DFT results

DFT (PBEsol) run on NdSF in P4/nmm, (100) surface, 5.8 Å film finished: average nearest-neighbour interatomic distance = 2.491 Å, film thickness (nucleus to nucleus) = 5.941 Å, smallest interatomic separation = 2.266 Å
HSE06 hybrid DFT run on BaSn2O3 in #15, (110) face, film 15.0 angstroms in thickness finished: average nearest-neighbour interatomic distance = 2.134 Å, film thickness (nucleus to nucleus) = 13.53 Å, smallest interatomic separation = 1.956 Å
r2SCAN meta-GGA run on TaPd5Al4 in #123, (110) face, film 4.2 angstroms in thickness finished: average nearest-neighbour interatomic distance = 2.551 Å, film thickness (nucleus to nucleus) = 2.143 Å, smallest interatomic separation = 2.497 Å
r2SCAN meta-GGA run on Ti7Rh in #71, (010) face, film 11.2 angstroms in thickness finished: average nearest-neighbour interatomic distance = 2.662 Å, film thickness (nucleus to nucleus) = 9.185 Å, smallest interatomic separation = 2.528 Å
r2SCAN meta-GGA run on Y2Al3Si2 in C2/m, (100) surface, 9.9 Å film finished: average nearest-neighbour interatomic distance = 2.664 Å, film thickness (nucleus to nucleus) = 8.424 Å, smallest interatomic separation = 2.417 Å
HSE06 hybrid DFT run on TlHfS2F in #11, (010) face, film 5.5 angstroms in thickness finished: average nearest-neighbour interatomic distance = 2.280 Å, film thickness (nucleus to nucleus) = 6.557 Å, smallest interatomic separation = 1.901 Å
HSE06+D3 run on ZrSn2S6 in P-31m, sheet, 1 layer finished: average nearest-neighbour interatomic distance = 2.561 Å, thickness excluding van der Waals radii = 2.906 Å, cell length a = 6.350 Å
HSE06 hybrid DFT run on FrInO2 in #122, (110) face, film 11.2 angstroms in thickness finished: average nearest-neighbour interatomic distance = 2.257 Å, film thickness (nucleus to nucleus) = 10.16 Å, smallest interatomic separation = 1.932 Å
DFT (PBEsol) run on MgY4In3, slab cut parallel to the (100) plane, parent-cubic {110} orientation, thickness of about 10 Å, with replacement of the outermost indium by gallium finished: average nearest-neighbour interatomic distance = 3.129 Å, thickness excluding van der Waals radii = 8.190 Å, distance from a substituted site to the nearest host atom in the film = 3.048 Å
r2SCAN meta-GGA run on V3WRu2 in Cmmm, (010) surface, 12.7 Å film finished: average nearest-neighbour interatomic distance = 2.541 Å, film thickness (nucleus to nucleus) = 10.64 Å, smallest interatomic separation = 2.418 Å
DFT (PBEsol) run on CoNi2, (001) film, about 12 Å thick ({111} on the underlying cubic axes), with Cu for the outermost Ni finished: average nearest-neighbour interatomic distance = 2.409 Å, thickness excluding van der Waals radii = 10.14 Å, distance from a substituted site to the nearest host atom in the film = 2.444 Å
r2SCAN meta-GGA run on CdZn2Se3 in P3m1, (11-20) surface, 4.1 Å film finished: average nearest-neighbour interatomic distance = 2.411 Å, film thickness (nucleus to nucleus) = 2.773 Å, smallest interatomic separation = 2.369 Å
r2SCAN meta-GGA run on Ti4IrAu in #123, (110) face, film 4.3 angstroms in thickness finished: average nearest-neighbour interatomic distance = 2.594 Å, film thickness (nucleus to nucleus) = 2.170 Å, smallest interatomic separation = 2.517 Å
HSE06 hybrid DFT run on HgZn2S3 in #156, (11-20) face, film 5.8 angstroms in thickness finished: average nearest-neighbour interatomic distance = 2.321 Å, film thickness (nucleus to nucleus) = 4.516 Å, smallest interatomic separation = 2.263 Å
r2SCAN meta-GGA run on ScZr5Zn4 in #123, (110) face, film 6.9 angstroms in thickness finished: average nearest-neighbour interatomic distance = 2.842 Å, film thickness (nucleus to nucleus) = 4.861 Å, smallest interatomic separation = 2.689 Å
r2SCAN meta-GGA run on Ag4Cu3 in #139, (001) face, film 12.6 angstroms in thickness finished: average nearest-neighbour interatomic distance = 2.644 Å, film thickness (nucleus to nucleus) = 10.53 Å, smallest interatomic separation = 2.464 Å
r2SCAN meta-GGA run on Ag2TeI4 in #87, (100) face, film 4.0 angstroms in thickness finished: average nearest-neighbour interatomic distance = 2.802 Å, film thickness (nucleus to nucleus) = 2.569 Å, smallest interatomic separation = 2.749 Å
r2SCAN meta-GGA run on titanium monosilicide in #65, (100) face, film 9.0 angstroms in thickness finished: average nearest-neighbour interatomic distance = 2.635 Å, film thickness (nucleus to nucleus) = 7.373 Å, smallest interatomic separation = 2.612 Å
r2SCAN meta-GGA run on La2Sc in R32, (10-10) surface, 7.1 Å film finished: average nearest-neighbour interatomic distance = 3.362 Å, film thickness (nucleus to nucleus) = 6.065 Å, smallest interatomic separation = 3.249 Å
r2SCAN meta-GGA run on Sr2PdAuIn4 in Amm2, (010) surface, 11.4 Å film finished: average nearest-neighbour interatomic distance = 2.897 Å, film thickness (nucleus to nucleus) = 9.335 Å, smallest interatomic separation = 2.736 Å
HSE06 hybrid DFT run on ordered CdS0.5Te0.5 in #31, (100) face, film 6.5 angstroms in thickness finished: average nearest-neighbour interatomic distance = 2.570 Å, film thickness (nucleus to nucleus) = 5.032 Å, smallest interatomic separation = 2.472 Å
r2SCAN meta-GGA run on Ir5Co4 in #139, (110) face, film 11.0 angstroms in thickness (remark: not the ground state) finished: average nearest-neighbour interatomic distance = 2.560 Å, film thickness (nucleus to nucleus) = 9.264 Å, smallest interatomic separation = 2.455 Å
HSE06 hybrid DFT run on Cs2SnBr4I2 in I4/mmm, (100) surface, 15.9 Å film finished: average nearest-neighbour interatomic distance = 2.956 Å, film thickness (nucleus to nucleus) = 15.82 Å, smallest interatomic separation = 2.605 Å
r2SCAN meta-GGA run on Ta4W5 in P-3m1, (10-10) surface, 15.7 Å film finished: average nearest-neighbour interatomic distance = 2.686 Å, film thickness (nucleus to nucleus) = 14.21 Å, smallest interatomic separation = 2.512 Å
DFT (PBEsol) run on yttrium disilicide, slab cut parallel to the (110) plane, ca. 8 Å thick, outermost yttrium exchanged for lutetium finished: average nearest-neighbour interatomic distance = 2.541 Å, thickness excluding van der Waals radii = 6.971 Å, distance from a substituted site to the nearest host atom in the film = 2.802 Å
r2SCAN meta-GGA run on Hf6MoAl in #139, (100) face, film 6.8 angstroms in thickness finished: average nearest-neighbour interatomic distance = 2.850 Å, film thickness (nucleus to nucleus) = 4.566 Å, smallest interatomic separation = 2.729 Å
r2SCAN meta-GGA run on In5P3Sb2 in C2, (100) surface, 4.8 Å film finished: average nearest-neighbour interatomic distance = 2.593 Å, film thickness (nucleus to nucleus) = 4.056 Å, smallest interatomic separation = 2.546 Å
r2SCAN meta-GGA run on VPt in P4/mmm, (110) surface, 5.7 Å film finished: average nearest-neighbour interatomic distance = 2.630 Å, film thickness (nucleus to nucleus) = 3.718 Å, smallest interatomic separation = 2.608 Å
HSE06 hybrid DFT run on aluminum oxide in #14, (001) face, film 10.1 angstroms in thickness finished: average nearest-neighbour interatomic distance = 1.755 Å, film thickness (nucleus to nucleus) = 11.13 Å, smallest interatomic separation = 1.709 Å
r2SCAN meta-GGA run on Mn2Fe2Co3 in #139, (001) face, film 9.9 angstroms in thickness finished: average nearest-neighbour interatomic distance = 2.474 Å, film thickness (nucleus to nucleus) = 8.930 Å, smallest interatomic separation = 2.434 Å
HSE06 hybrid DFT run on Cs2AgCuO4 in #38, (010) face, film 13.0 angstroms in thickness finished: average nearest-neighbour interatomic distance = 2.109 Å, film thickness (nucleus to nucleus) = 10.61 Å, smallest interatomic separation = 1.820 Å
DFT (PBEsol) run on NaSnF2Cl in #11, (001) face, film 7.7 angstroms in thickness finished: average nearest-neighbour interatomic distance = 2.288 Å, film thickness (nucleus to nucleus) = 6.018 Å, smallest interatomic separation = 2.067 Å